{"formula": "Sn3Si4C5Ge2", "sg": "Cm", "xc": "DFT (r2SCAN)", "shortest distance from Si to its first shell of neighbours [Å]": 1.819, "longest distance from Si to its first shell of neighbours [Å]": 2.001}
{"formula": "Ge3Si13", "sg": "Cm", "xc": "DFT (PBE)", "shortest distance from Si to its first shell of neighbours [Å]": 2.363, "longest distance from Si to its first shell of neighbours [Å]": 2.426}
{"formula": "SnSiO4", "sg": "P21", "case": "at 7.5 GPa", "xc": "DFT (PBEsol)", "remark": "doubtful", "shortest distance from Si to its first shell of neighbours [Å]": 1.656}
{"formula": "GeSi5N8", "sg": "Pm", "xc": "DFT (PBEsol)", "shortest distance from Si to its first shell of neighbours [Å]": 1.720, "longest distance from Si to its first shell of neighbours [Å]": 1.758}
{"formula": "TiPt2PdSi4", "sg": "Pm", "xc": "DFT (r2SCAN)", "shortest distance from Si to its first shell of neighbours [Å]": 2.412, "longest distance from Si to its first shell of neighbours [Å]": 2.739}
{"formula": "Ge13Si3", "sg": "Cm", "xc": "DFT (PBE)", "shortest distance from Si to its first shell of neighbours [Å]": 2.432, "longest distance from Si to its first shell of neighbours [Å]": 2.459}
{"formula": "W2MoGe3Si3", "sg": "Cm", "xc": "DFT (PBE)", "shortest distance from Si to its first shell of neighbours [Å]": 2.575, "longest distance from Si to its first shell of neighbours [Å]": 2.753}
{"formula": "SiO2", "sg": "C2/c", "xc": "DFT (PBEsol)", "shortest distance from Si to its first shell of neighbours [Å]": 1.610, "longest distance from Si to its first shell of neighbours [Å]": 1.622}
{"formula": "Hf2Si2SO7", "sg": "Cm", "xc": "DFT (r2SCAN)", "shortest distance from Si to its first shell of neighbours [Å]": 1.615, "longest distance from Si to its first shell of neighbours [Å]": 1.672}
{"formula": "YLuSi2O7", "sg": "C2", "xc": "DFT (PBE)", "shortest distance from Si to its first shell of neighbours [Å]": 1.640, "longest distance from Si to its first shell of neighbours [Å]": 1.650}
{"formula": "HfSi2N4", "sg": "Cc", "xc": "DFT (PBE)", "shortest distance from Si to its first shell of neighbours [Å]": 1.676, "longest distance from Si to its first shell of neighbours [Å]": 1.921}
{"formula": "NbTi3C2Si2", "sg": "Pmm2", "case": "+1% biaxial strain in the (010) plane, other dimensions held", "xc": "DFT (PBEsol)", "remark": "doubtful", "shortest distance from Si to its first shell of neighbours [Å]": 2.637}
{"formula": "Ti4CoNi3Si4", "sg": "Pm", "xc": "DFT (PBE)", "shortest distance from Si to its first shell of neighbours [Å]": 2.284, "longest distance from Si to its first shell of neighbours [Å]": 2.643}
{"formula": "NbTi2Si2Ge", "sg": "P2/m", "xc": "DFT (r2SCAN)", "shortest distance from Si to its first shell of neighbours [Å]": 2.554, "longest distance from Si to its first shell of neighbours [Å]": 3.068}
{"formula": "SnGe3Si2N8", "sg": "Pm", "xc": "DFT (PBEsol)", "shortest distance from Si to its first shell of neighbours [Å]": 1.744, "longest distance from Si to its first shell of neighbours [Å]": 1.811}
{"formula": "SiCO4", "sg": "P2", "xc": "DFT (PBEsol)", "shortest distance from Si to its first shell of neighbours [Å]": 1.608, "longest distance from Si to its first shell of neighbours [Å]": 1.642}
{"formula": "CoNi3Si8", "sg": "C2/m", "xc": "DFT (PBE)", "shortest distance from Si to its first shell of neighbours [Å]": 2.312, "longest distance from Si to its first shell of neighbours [Å]": 2.713}
{"formula": "YScSi2O7", "sg": "C2", "xc": "DFT (PBEsol)", "shortest distance from Si to its first shell of neighbours [Å]": 1.638, "longest distance from Si to its first shell of neighbours [Å]": 1.655}
{"formula": "PtPd2NiSi4", "sg": "Pm", "xc": "DFT (PBE)", "shortest distance from Si to its first shell of neighbours [Å]": 2.360, "longest distance from Si to its first shell of neighbours [Å]": 2.899}
{"formula": "GeSiO4", "sg": "P21", "xc": "DFT (PBEsol)", "shortest distance from Si to its first shell of neighbours [Å]": 1.619, "longest distance from Si to its first shell of neighbours [Å]": 1.631}
{"formula": "PtPdSi2", "sg": "Cc", "xc": "DFT (PBE)", "shortest distance from Si to its first shell of neighbours [Å]": 2.431, "longest distance from Si to its first shell of neighbours [Å]": 2.890}
{"formula": "Mg2GeSiN4", "sg": "Pc", "xc": "DFT (LDA)", "shortest distance from Si to its first shell of neighbours [Å]": 1.740, "longest distance from Si to its first shell of neighbours [Å]": 1.765}
{"formula": "Mn2SiTeO7", "sg": "Cm", "xc": "DFT (PBEsol)", "shortest distance from Si to its first shell of neighbours [Å]": 1.694, "longest distance from Si to its first shell of neighbours [Å]": 1.871}
{"formula": "Pt6CoNiSi8", "sg": "Cm", "xc": "DFT (PBEsol)", "shortest distance from Si to its first shell of neighbours [Å]": 2.300, "longest distance from Si to its first shell of neighbours [Å]": 2.919}